First-principles data

PBEsol run on CuGa2AsSe2(010) [#36], thickness t = 6.8 Å finished: calculated band gap = 0.8 eV
r2SCAN run on MgTiCuIn(110) [#99], thickness t = 4.3 Å finished: calculated band gap = 0.0 eV
PBEsol+DMFT run on Nb4C5 [I4/m] finished: calculated band gap = 0.0 eV
HSE06 run on K2Li4SbAs [#25] finished: calculated band gap = 1.3 eV
r2SCAN run on Y2CuO4(110) [#64], thickness t = 9.8 Å finished: calculated band gap = 0.6 eV
HSE06 run on VNi2Ga [I4/mmm], (100) surface, 7.8 Å film finished: calculated band gap = 0.0 eV
HSEsol run on Y2ScAlN4 [#12] finished: calculated band gap = 1.2 eV
HSE06 run on HfIr2In [I4/mmm], (100) surface, 8.6 Å film finished: calculated band gap = 0.0 eV
PBEsol run on Mg6PtAg2(10-11) [#164], thickness t = 11.0 Å finished: calculated band gap = 0.0 eV
HSE06 run on Fe6PdNi5(010) [#65], thickness t = 5.3 Å finished: calculated band gap = 0.0 eV
DD-r2SCANH run on NaLi3S4 [#21] finished: calculated band gap = 3.5 eV
mBEEF run on Hf2Sn(001) [#139], thickness t = 9.6 Å finished: calculated band gap = 0.0 eV
r2SCAN run on Pd3Te3Se [#8] finished: calculated band gap = 0.0 eV
N12 run on Cu4As(110) [#87], thickness t = 8.2 Å finished: calculated band gap = 0.0 eV
HISS run on Sc2PdAu(110) [#123], thickness t = 7.0 Å finished: calculated band gap = 0.0 eV
HISS run on Pt8PdCu2(100) [#12], thickness t = 13.4 Å finished: calculated band gap = 0.0 eV
HSE03 run on FePt5 [P-62m], (10-10) surface, 4.1 Å film finished: calculated band gap = 0.0 eV
HSE06 run on TiPdSi [P-62m] finished: calculated band gap = 0.0 eV
HSEsol+SOC run on RbMgIrCl6(11-20) [#149], thickness t = 9.4 Å finished: calculated band gap = 2.3 eV
HISS run on Fr2RbLuF6 [Fm-3m] finished: calculated band gap = 8.6 eV
HSE06 run on BaMg2Au(001) [#63], thickness t = 12.6 Å finished: calculated band gap = 0.0 eV
HSE06 run on Hf2Se, (0001) film, about 12 Å thick, with Zr for the outermost Hf finished: calculated band gap = 0.0 eV
HSEsol run on Np2Ni2In(100) [#127], thickness t = 3.5 Å (remark: not the ground state) finished: calculated band gap = 0.0 eV
HSE06 run on 4H-Ge [P63/mmc], (10-11) surface, 4.2 Å film, hydrogen-capped finished: calculated band gap = 2.6 eV